Q: What does DFT-r2SCAN give for ordered ZrTaSi0.5Ge0.5 (#74) ((001) plane strained biaxially by +2%)?
A: The lowest q = 0 optical phonon frequency ν_opt (minus sign if imaginary) is 62.81 1/cm.

Q: What does PET-OMAD-S (machine-learned potential) give for Sb3Al2AsN2P2 (#8) (remark: without LO-TO splitting)?
A: The highest phonon wavenumber at q = 0 (without LO–TO splitting) is 769 1/cm.